Computed values

| compound | symmetry | case | functional | result | experiment |
|---|---|---|---|---|---|
| YAlN2 | Pnma, No. 62 | - | DFT-HSE06 | calculated band gap 1.94 eV | - |
| Ba16TiOsW6O40 | P1, No. 1 | - | DD-r²SCANH with spin-orbit coupling | calculated band gap 2.57 eV | - |
| YAlO3 | P63cm, No. 185 | - | DFT-r2SCAN | static k value 11.5 | YAlO3 (Pnma): static permittivity 16 (300 K, at 10 GHz) |
| CsCuUTeSe2 | Cmcm, No. 63 | - | r²SCAN+rVV10 | formation energy per atom -1.20 eV/atom | - |
| YFe2O5 | Pmmn, No. 59 | - | r²SCAN+U | net magnetization 0.00 μB per atom | - |
| RhGe | Pnma | (101) surface | DFT-r2SCAN | work function φ 4.85 eV | - |
| LiAl5Sb4Te2 | C2, No. 5 | (100) face | r²SCAN+rVV10 | surface formation energy 0.54 J/m2 | - |
| BiCu3Te4 | P-43m, No. 215 | - | DFT-r2SCAN | ρ 6.59 g/cm3; decomposition energy ΔE_d (compound minus competing phases) 59 meV per atom; cohesive energy 2.97 eV/atom; D(E_F) 0.52 per eV per atom | - |
| ZnS | P6422, No. 181 | - | DFT-PBEsol | net magnetization 0.00 μB per atom | - |
| cubic pyrochlore Y2Ge2O7 | - | - | DFT-PBEsol | formation energy per atom -2.72 eV/atom | - |
| GeSi19C20 | Pm | - | r²SCAN+rVV10 | ρ 3.38 g/cm3; decomposition energy ΔE_d (compound minus competing phases) 23 meV per atom | - |
| CaLaPTe | R3m, No. 160 | - | HSE06+D3 | net magnetization 0.00 μB per atom | - |